At the LAK on r2SCAN geometries level, a Zn atom (bonded to 4 O; 3.88 Å from the defect) at an O vacancy (charge 0; the missing O was bonded to 1 Ga and 2 Zn; nearest metals Ga at 1.5 Å, Zn at 1.5 Å, Zn at 2.2 Å, Ga at 3.2 Å and Ga at 3.6 Å) in amorphous form of InGaZnO₄ (remark: such values missed their lab check; a learned potential made the glass) shows a ⁶⁷Zn quadrupole coupling C_Q (eQV_zz/h) of 32.5 MHz.